According to DFT (PBEsol), Ru2Cl5I (space group Amm2) has a density of electronic states g(E) within roughly 0.4 eV on either side of the Fermi level of 0.707 states/eV per atom.
At the rev-vdW-DF2 level, Pb substituting for Sn (site 3 of 5) in Sn7GeO8 (space group P4mm) (1 in 14) shows an energy of substitution of 0.37 eV.
According to DFT (PBEsol), a Ga-for-Al substitution in AlIn5 (space group Fmmm) (1 in 4) has a density of electronic states g(E) within roughly 0.4 eV on either side of the Fermi level of 0.429 states/eV per atom.
At the DFT (PBEsol) level, neutral Sn on the Pt site (11-fold site) in SnAlPt5 (space group P4/mmm) (28-atom cell, from the pure elements) shows a formation enthalpy of -0.15 eV.
According to DFT (PBEsol), neutral Si on the Sn site (site 1 of 2) in Sn3Si5 (space group P-4m2) (32-atom cell) has a calculated highest occupied to lowest unoccupied eigenvalue gap of 0.100 eV.
According to EAM (force field), Pd8W (space group I4/mmm) has a volume of 15.2 Å3/atom.
At the DFT (PBEsol) level, a Ge-for-Sn substitution in SnNiHf4 (space group P4/mcc) (1 in 4) shows an energy of substitution of -1.01 eV.
According to r2SCAN+rVV10, Mn substituting for Cu in BaCu2O2 (space group I41/amd) (1 in 12) has a cell spin magnetic moment of 4 μB and a maximum local spin moment of 3.425 μB.
According to DFT (PBEsol), InScS2 (space group R-3m) has an elastic tensor component C33 of 111.0 GPa, an elastic tensor component C44 of 28.60 GPa, a ν_VRH of 0.257, a polycrystalline longitudinal sound velocity of 4.736 km s⁻¹, a v_t (polycrystal) of 2.707 km s⁻¹ and an elastic-constant Debye temperature T_D of 321.5 K.
At the DFT (PBEsol) level, Co3Ag2 (space group P3m1) shows a ΔH_f of 0.28 eV/atom.
At the SevenNet-l3i5 (machine-learned potential) level, neutral Al on the In site (site 1 of 2) in Al3In2ScN6 (space group Cm) (36-atom cell, from the pure elements) shows a formation enthalpy of -2.98 eV.
At the r2SCAN+SOC level, neutral Si on the C site (site 4 of 8) in W3Si5C8 (space group Cm) (32-atom cell, from the pure elements) (remark: doubtful: it includes the strain energy of another functional's geometry) shows a formation enthalpy of 2.53 eV.